Simulation summary

Crystal & Space group & Method & Formation energy [eV/atom] \\
\hline
Co₂PO₄F & C2/m, monoclinic & r2SCAN+U & -2.07 \\